Calculated properties

Task: estimate the PBEsol ΔSCF on r²SCAN+rVV10 geometries result for a surface Si atom (bonded to 4 Ni and Si, and to C of the adsorbate; 0.1 Å above the adsorbate-free surface's top heavy atom; one of 2 alike) beside intact adsorbed thiophene on bare Pnma-NiSi(010) (shortest cell edge along b) (coverage 0.89 per nm²) (remark: its lab check passed, but had no case like this; the thin slab distorts; the surface is metastable, as it has a lower form).
Answer: Si 2p3/2 core-level binding energy relative to EF (calibrated against one experimental peak) 99.55 eV and ΔEB(Si 2p3/2) relative to the substrate line -0.22 eV

Task: estimate the r²SCAN ΔSCF on r²SCAN+rVV10 geometries result for a surface Si atom (bonded to 3 N, and to Cl of the adsorbate; 0.2 Å below the adsorbate-free surface's top heavy atom) beside reacted SiH2Cl2 (split into ClH2Si (on N and Si) and Cl (on Si)) on bare β-Si3N4(0001) (coverage 0.67 per nm²) (remark: its lab check passed, but had no case like this; the surface is metastable, as it has a lower form; other products may be lower).
Answer: EB(Si 2p3/2) (adsorbate-free surface E_vac = 0, calibrated to one experimental line) 107.96 eV, ΔEB(Si 2p3/2) relative to the substrate line 1.15 eV, Si 2p3/2 CLS in the initial-state approximation, relative to the substrate peak 1.11 eV and final-state contribution to the Si 2p3/2 core-level shift relative to the substrate peak 0.04 eV